Computed values

CrZrF6 in I4/mmm
functional: r²SCAN+U
mass density: 3.06 g/cm^3

tetragonal Sn2Mg in I41/amd
functional: DFT (r2SCAN)
mass density: 5.72 g/cm^3

tetragonal In2Pt2Ba in I4/mmm
functional: DFT (r2SCAN)
mass density: 9.95 g/cm^3

ZnCoP2O7 in C2
functional: r²SCAN+U
mass density: 4.17 g/cm^3

tetragonal Rh2SrSb2 in P4/nmm
functional: DFT (r2SCAN)
mass density: 8.06 g/cm^3

Fe5Ni2 in I4/mmm
functional: DFT (r2SCAN)
remark: elastically unstable
mass density: 8.21 g/cm^3

tetragonal Bi3SnAu4Ba2 in P-4m2
functional: r²SCAN+rVV10
mass density: 10.8 g/cm^3

Y5Ge3C in P63/mcm
functional: DFT (r2SCAN)
mass density: 5.52 g/cm^3